Compound, Method, Remark, Thermodynamic threshold energy at 0 K [eV]
gas-phase ion-pair formation e⁻ + BMe2I → BMe2⁺ + I⁻ + e⁻, PBE0-D3(BJ)//ωB97X-D3(BJ), not checked against measurements, 6.79
the gas-phase dissociative electron attachment e⁻ + [CuCl]2 → CuCl⁻ + CuCl, ωB97M-V//ωB97X-D3(BJ), not checked against measurements, 0.90
"process e⁻ + B(GeH3)Cl2 → BCl2⁻ + GeH3 (DEA, gas phase)", CCSD(T)//ωB97X-D3(BJ), not checked against measurements, 2.05
gas-phase electron-impact dissociative ionization e + Mo(CO)3 → Mo(CO)2⁺ + CO + 2e, B2GP-PLYP-D3(BJ)//ωB97X-D3(BJ), not checked against measurements, 9.89
gas-phase ion-pair dissociation e⁻ + PF2Cl → PF2⁺ + Cl⁻ + e⁻, PBE0-D3(BJ)//ωB97X-D3(BJ), not checked against measurements, 9.15
the gas-phase dissociative electron attachment e⁻ + FeCp(NH2) → Fe(NH2)⁻ + Cp, ωB97M-V//ωB97X-D3(BJ), not checked against measurements, 2.68
the gas-phase dissociative ionization e⁻ + Hf(NH2)3(NMe2) → Hf(NH2)2(NMe2) + NH2⁺ + 2 e⁻, PBE0-D3(BJ)//ωB97X-D3(BJ), not checked against measurements, 15.50
gas-phase dissociative ionization e⁻ + MoCp2Cl2 → MoCpCl2⁺ + Cp + 2 e⁻, PBE0-D3(BJ)//ωB97X-D3(BJ), not checked against measurements, 9.67